crystal	case	theory	remark	result
Ag2 on S-deficient monolayer MoS₂ (freestanding, one S vacancy per 16 top S sites)	best structure from the search, no reaction with the substrate	r²SCAN+rVV10	this method missed its lab check; a much lower form may have been missed; the flat form isn't level	E_f/atom, referenced to the bulk metal 1.20 eV; average energy per atom needed to remove all atoms of the cluster from the surface to vacuum as free atoms 1.97 eV
a 6-atom Ru cluster on bare monoclinic HfO2(-111)	lowest form found, unreacted with the surface	GGA-PBEsol	the same calculation in r2SCAN+rVV10 missed its lab check	E_f/atom, referenced to the bulk metal 2.40 eV; average energy per atom needed to remove all atoms of the cluster from the surface to vacuum as free atoms 5.37 eV; fragmentation energy, N → 4 + 2 atoms, both fragments adsorbed 4.30 eV; fragmentation energy, N → 3 + 3 atoms, both fragments adsorbed 4.61 eV
6-atom Ta cluster on the bare, p(2×2)-reconstructed Si(100) surface with buckled dimers	best structure from the search, no reaction with the substrate	rev-vdW-DF2	the same calculation in r2SCAN+rVV10 missed its lab check; an atom lies within the surface; a larger cell may hold a lower, longer shape; rests on an intact structure that is metastable against reacting with the surface; the flat form isn't level	E_f/atom, referenced to the bulk metal 0.99 eV; average energy per atom needed to remove all atoms of the cluster from the surface to vacuum as free atoms 7.27 eV; fragmentation energy, N → 4 + 2 atoms, both fragments adsorbed 1.93 eV; fragmentation energy, N → 3 + 3 atoms, both fragments adsorbed 2.50 eV
6-atom Ta cluster supported on α-cristobalite SiO₂(101) with a single-silanol density of 4.9 nm⁻²	best structure from the search, no reaction with the substrate	rev-vdW-DF2	the same calculation in r2SCAN+rVV10 missed its lab check; may include a change of the surface itself; rests on an intact structure that is metastable against reacting with the surface; the flat form isn't level	E_f/atom, referenced to the bulk metal 2.86 eV; average energy per atom needed to remove all atoms of the cluster from the surface to vacuum as free atoms 5.40 eV; fragmentation energy, N → 3 + 3 atoms, both fragments adsorbed 7.21 eV
Pd_2 cluster on the clean Ti-terminated TiN(111) surface	best structure from the search, no reaction with the substrate	GGA-PBEsol	the same calculation in r2SCAN+rVV10 missed its lab check; includes a change of the slab's own moment; the slab's magnetism may be an artefact	E_f/atom, referenced to the bulk metal -0.67 eV; average energy per atom needed to remove all atoms of the cluster from the surface to vacuum as free atoms 5.12 eV
Co_3 cluster on monolayer WSe₂	best structure from the search, no reaction with the substrate	r²SCAN+rVV10	this method missed its lab check; rests on an intact structure that is metastable against reacting with the surface; the reference is hcp Co, though this method puts fcc lower	E_f/atom, referenced to the bulk metal 2.59 eV